Formula & Theory & Remark & Result \\
\hline
MoO$_{2}$Cl* dissociation to MoO$_{2}$* + Cl* at the (110) surface of molybdenum & rev-vdW-DF2 & this method missed its lab check; the saddle is mainly another motion than the bond's breaking & forward barrier E$_{a}$,fwd, referenced to the adsorbed reactant 0.22 eV \\
C$_{2}$H$_{4}$(ads) → 2 CH$_{2}$(ads) on Ru(10$\bar{1}$5) & r²SCAN+rVV10//rev-vdW-DF2 & the same calculation in rev-vdW-DF2 missed its lab check & forward barrier E$_{a}$,fwd, referenced to the adsorbed reactant 1.16 eV; E$_{a}$,app (from the gas-phase reactant) -0.87 eV \\